Simulation summary

Al2In2NAs3 (P-4m2) | GW (G0W0@HSE06) | calculated band gap 0.58 eV
Pt2SnO6 (C2/m), ultrathin sheet, 2-layer slab | HSE06+D3 | calculated band gap 3.39 eV